MACE-MPA-0+D3(BJ) (machine-learned potential) predicts that a neutral O vacancy in stishovite (SiO2) (P42/mnm) (24-atom cell, Si-rich) has a formation energy of 3.56 eV.